Simulation summary

- monoclinic KAsF₄ [P2₁, no. 4]: r²SCAN density 3.15 g/cm³, energy above competing phases 13 meV/atom
- tetragonal Ba₂PtN₂ [I4/mmm, no. 139]: r²SCAN volume 22 Å³ per atom
- orthorhombic Sc₂B₃C₅ [Amm2, no. 38]: GGA-PBE formation energy -0.4 eV per atom
- tetragonal PbMn₁₉O₂₀ [I4̄, no. 82]: r2SCAN+U density 4.83 g/cm³, energy above competing phases 26 meV/atom
- orthorhombic TaMoTe₄ [Pmn2₁, no. 31]: r2SCAN+rVV10 magnetic moment 0.0 μB per atom
- monoclinic KAuCl₃ [C2/m, no. 12]: an optimally tuned hybrid (PBE-based) tuned share of exact exchange at short range 34.4 %, spread of the Wannier function that it's tuned on 3.24 Å²
- cubic VOs [Pm3̄m, no. 221], spin-restricted: GGA-PBE density 14.55 g/cm³, cohesive energy 7.12 eV/atom, states at Fermi level 1.44 per eV per atom
- LaPtGe [I41md]: r2SCAN, from the Fermi surface mean plasma frequency 3.04 eV
- Mn2WO6 [P312]: r2SCAN+rVV10 computed least direct gap 0.75 eV
- Li2Co2(PO4)(P2O7) [P1]: r2SCAN+U formation energy -2.2 eV per atom
- triclinic CaSiB₂O₆ [P1, no. 1]: the learned potential PET-MAD, at its own relaxed structure and not DFT's volume, as a learned potential alone relaxes it 9.88 Å³ per atom, formation energy, as a learned potential alone relaxes it -2.891 eV per atom, energy above rivals, as a learned potential alone relaxes it 85 meV per atom
- tetragonal Fe₇Co₄Si₅ [I4̄2m, no. 121]: r²SCAN largest atomic moment 2.87 μB, magnetisation 1.10 T, size of the spin polarisation at Fermi level 62 %, lead of parallel spins over the best other order 104 meV per magnetic atom